First-principles data

PBEsol predicts that a neutral Al-on-Ga antisite (site 4 of 4) in Ga3AlSb4 (space group Cm) (32-atom cell) has an avg. 1NN radial relaxation around the defect (+ outward, − inward) of 0.013 Å and a maximum host-atom displacement of 0.015 Å. PBEsol gives a C1 Hf1(0001) slab (space group P6₃/mmc, #194) (9.3 Å thick film) a conduction band minimum below the vacuum level of 3.71 eV.